DFT results

Q: What does DFT (LDA) give for 1T-NbSe2 (P-3m1) (-1.5% biaxial strain in the (0001) plane)?
A: The mean density of states in a window of roughly ±0.2 eV centred on EF is 0.503 states/eV per atom, the mean Fermi velocity ⟨vF⟩ is 5.673 10⁵ m/s, the strain energy is 5.240 meV atom⁻¹ and the mean biaxial stress (tension positive) is -2.886 GPa.

Task: estimate the GLLB-SC result for ZrSiC2 (No. 186) (under biaxial strain of -2% in the (0001) plane).
Answer: me* 0.52 m_0